[RPBE ΔSCF on r²SCAN+rVV10 geometries] clean TiN(100), surface Ti atom (bonded to 5 N, and to N of the adsorbate; level with the adsorbate-free surface's top heavy atom; one of 3 alike) beside intact adsorbed Ta(NMe2)5, adsorbate coverage of 0.86 per nm² (remark: its lab check passed, but had no case like this): Ti 2p3/2 core-level shift with respect to the substrate line = 0.15 eV
[r²SCAN ΔSCF on r²SCAN+rVV10 geometries] bare (001) surface of C54-TiSi₂, surface Ti atom (bonded to 8 Si, and to N of the adsorbate; 0.1 Å above the adsorbate-free surface's top heavy atom) beside intact adsorbed SiMe2(NMe2)2, adsorbate coverage of 0.64 per nm² (remark: its lab check passed, but had no case like this; the thin slab distorts; the surface is metastable, as it has a lower form): Ti 2p3/2 core-level shift with respect to the substrate line = 0.75 eV, initial-state contribution to the Ti 2p3/2 core-level shift relative to the substrate peak = 1.15 eV, final-state component of the Ti 2p3/2 CLS (referenced to the substrate line) = -0.40 eV